Calculated properties

formula; space group; case; theory; remark; result
Zr2GaC; R-3m; cadmium-for-gallium substitution (CdGa), with 25% cadmium; DFT-LDA; -; electronic DOS in a window of about ±0.4 eV centered on the Fermi energy 0.445 states/eV per atom
RbKAu2; Amm2; (010) surface, 4.7 Å film; HSE; -; calculated energy gap 0.42 eV
monoclinic La2CoMnO6(010); -; 10.8 Å thick film; r²SCAN; -; calculated energy gap 0.59 eV
BaAg2GaGe; -; (100) film, approximately 9 Å thick, indexed in the ordered unit cell, with Au on the outermost Ag sites; r²SCAN; doubtful; electronic DOS in a window of about ±0.2 eV centered on the Fermi energy 0.487 states/eV per atom